Within PET-MAD-S 1.6 (machine-learned potential), Nb<sub>4</sub>Te<sub>5</sub>S<sub>3</sub> in Cm, No. 8 (remark: doubtful: it includes the strain energy of another functional's geometry) is found to have an energy of mixing from NbTe2 and NbS2 in the P-3m1 structure of 4.690 meV/atom.